[r²SCAN] Ti3C2N (I4/mmm): formation energy per atom = -1.39 eV atom⁻¹
[r²SCAN+D3(BJ)-ATM] Ti-Ag-In compound Ti6AgIn (Pm-3): formation energy per atom = -0.08 eV atom⁻¹
[PET-OMAD-S (machine-learned potential)] RbTlGeCl5Br (Imm2): formation energy per atom = -1.17 eV atom⁻¹
[r²SCAN] ordered Hf0.5Ti0.5Te2 (Imm2): formation energy per atom = -0.69 eV atom⁻¹
[r²SCAN] CdZn2SeTe2 (P2): formation energy per atom = -0.49 eV atom⁻¹
[RPA@r²SCAN] Au2Al (Cmmm): formation energy per atom = -0.24 eV atom⁻¹; vs observed: Au2Al (γ): formation enthalpy -104.7 kJ/mol
[r²SCAN+rVV10] strontium hafnium cobalt arsenide (SrHfCoAs2) (I-4m2): formation energy per atom = -0.90 eV atom⁻¹
[GGA-PBEsol] Zr-Pd-Ga compound Zr2PdGa (P4/mmm): formation energy per atom = -0.62 eV atom⁻¹
[r²SCAN] La2AsTe (R-3m): formation energy per atom = -1.91 eV atom⁻¹
[vdW-DF2] zinc silicon nitride (ZnSiN2) (R3m) (remark: doubtful: it includes the strain energy of another functional's geometry): formation energy per atom = -0.59 eV atom⁻¹
[r²SCAN+rVV10] sodium silver titanium selenide (Na2Ag2TiSe4) (C222): formation energy per atom = -0.88 eV atom⁻¹
[RPA@r²SCAN] scandium sulfide (Sc2S) (P-3m1): formation energy per atom = -1.39 eV atom⁻¹